Calculated properties

[r²SCAN+rVV10] Li2SrSe2 (P-3m1): computed min. direct gap = 3.840 eV
[hybrid DFT (HSE06)] BaCuBSe3 (C2/m), at 2 GPa: computed min. direct gap = 1.670 eV
[B3PW91] yttrium monoaluminate (R-3c), (0001) in-plane biaxial strain of +2.4%: computed min. direct gap = 6.748 eV
[HISS] ordered Mg0.2Hg0.8S0.2Te0.8 (Imm2), -2% uniaxial deformation along [001]: computed min. direct gap = 0.676 eV, strain energy Es = 1.075 meV atom⁻¹, uniaxial stress (tension positive) = -0.521 GPa